DFT results

| Formula | Symmetry | Case | Theory | Remark | Result | lab value |
|---|---|---|---|---|---|---|
| Ni5Cu3 | Cmmm | - | SevenNet-0 (machine-learned potential) | - | formation energy from the elements 0.03 eV per atom | - |
| La6SbBi5 | C2/m | under uniaxial strain of -1.5% in the [100] direction | r2SCAN | - | unit-cell parameter a 8.010 Å; b-axis lattice constant 14.14 Å; c lattice constant 8.179 Å; crystal density 7.607 g cm⁻³; average nearest-neighbour interatomic distance 3.297 Å; smallest first-neighbour distance of antimony 3.281 Å | - |
| C40 chromium disilicide | - | under uniaxial strain of -0.5% in the [0001] direction | HSE06 | - | computed minimum vertical band gap 1.458 eV | unstrained CrSi2 (P6222): smallest direct gap = 0.67 eV (optical absorption) |
| TaPd12 | Im-3 | - | rVV10 | - | density of states N(E) averaged over approximately E_F ± 0.4 eV 1.147 states/eV per atom | - |
| Hf2NbSnS8 | P2/m | under uniaxial strain of -1% in the [001] direction | r2SCAN | - | density of states N(E) averaged over approximately E_F ± 0.4 eV 0.266 states/eV per atom | - |
| C5H5F3GaN | P21/c | - | HSE06+D3(BJ) | - | computed minimum vertical band gap 4.788 eV; G_VRH 4.04 GPa; Young's modulus (Voigt–Reuss–Hill average) 10.92 GPa; polycrystalline Poisson's ratio ν (Hill average) 0.351 | - |
| NaAgCdSeS | P3m1 | under uniaxial strain of +1.5% in the [1-100] direction | LDA | - | computed band gap E_g 0.00 eV | - |
| Ga3AlP2As2 | Fmm2 | +1.5% biaxial strain parallel to (100) | HSE06 | - | maximum first-shell bond length around phosphorus 2.413 Å; out-of-plane strain normal to (100) -0.710 % | - |
| Zr4TiTaN6 | Amm2 | -2% biaxial strain in the (100) plane | PBEsol+DMFT | - | highest long-lived on-site d-electron moment in the paramagnetic (PM) phase 0.073 μ_B; largest instantaneous d-shell magnetic moment 1.407 μ_B; quasiparticle mass enhancement 1.031 | - |
| CsMoSO6 | P312 | - | MACE-MPA-0 (machine-learned potential) | - | elastic stiffness constant C44 8.59 GPa; polycrystalline Poisson's ratio ν (Hill average) 0.342; longitudinal sound speed in the polycrystalline material 4.009 km s⁻¹; v_t (polycrystal) 1.966 km s⁻¹; Debye temperature from elastic wave velocities 258.8 K | - |
| MnVB6 | Cm | - | SOGGA | - | density of states N(E) averaged over approximately E_F ± 0.2 eV 0.295 states/eV per atom; spin polarization near E_F -1.00 %; largest on-site spin moment 0.738 μ_B | - |
| Y2CuAgSe4 | C2/m | C2/m order with 0% unlike pairs | TASK | - | computed band gap E_g 1.91 eV | - |
| Sc8BiSbTe6 | Fmm2 | -2% uniaxial strain along [010] | SevenNet-0 (machine-learned potential) | - | volume per atom 25.9 Å³ per atom | - |
| VWMn4 | P-3m1 | fixed NbWMn4 cell | HSE06 | - | density of states N(E) averaged over approximately E_F ± 0.4 eV 0.806 states/eV per atom | - |
| Cu2HgSnS2Se2 | P1 | at 4 GPa | optB86b-vdW+U | - | reflectance R at λ = 589 nm 30.26 %; refractive index at 589 nm 3.146; extinction coefficient κ (λ = 589 nm) 0.925; refractive index at 193 nm 1.950; extinction coefficient κ (λ = 193 nm) 1.809 | - |
| WCu | Pmma | on the lattice of WIr | PBEsol | - | average nearest-neighbour interatomic distance 2.665 Å; mean Cu-site bond distance (CN = 12) 2.748 Å | - |
| Rh3AgCu4 | P2/m | - | PET-OMat-S (machine-learned potential) | - | wavenumber of the lowest-lying optical phonon at the Brillouin zone centre (negative if imaginary) 80.92 cm⁻¹ | - |
| hexagonal ZrO | P-62m | - | TPSS | - | density of states N(E) averaged over approximately E_F ± 0.2 eV 0.041 states/eV per atom | - |
| zinc nitride | Fmmm | - | PBEsol | doubtful: it relaxed to a cell whose proportions differ from the given one's by over 8% | bulk elastic modulus 135 GPa | - |
| Sc3Cd2In | P4/mmm | +1.2% biaxial strain parallel to (100) | PET-OMat-S (machine-learned potential) | - | strain energy 1.100 meV atom⁻¹; direction-averaged in-plane stress σ_ip (positive for tension) 0.665 GPa | - |
| Nb2W3 | R-3m | - | HSE06 | - | density of states N(E) averaged over approximately E_F ± 0.2 eV 0.416 states/eV per atom | - |
| SrCu3InSe4 | Ama2 | - | r2SCAN | - | average electron effective mass 0.17 m₀ | - |
| ordered HfSe1.8Te0.2 | P3m1 | +2% biaxial strain parallel to (0001) | SCAN | doubtful: the gap is so narrow that the bands may be crossed or inverted | computed minimum vertical band gap 0.707 eV | - |
| CdBe2S2Se | R3m | - | PET-OMAD-S (machine-learned potential) | - | elastic stiffness constant C44 27.12 GPa; polycrystalline Poisson's ratio ν (Hill average) 0.303; longitudinal sound speed in the polycrystalline material 5.162 km s⁻¹; v_t (polycrystal) 2.743 km s⁻¹; Debye temperature from elastic wave velocities 347.2 K | - |